formula & functional & remark & adsorption energy referenced to the isolated gas-phase atom (negative if bound) [eV] \\
\hline
a single Mo adatom on Cu(100) with Pb in a quarter of its top layer & r²SCAN+rVV10 & this method missed its lab check on metal adatoms; the adatom is metastable, as it's lower once it enters or rearranges the surface; functionals disagree on its spin; the added element's arrangement is assumed & -2.367 \\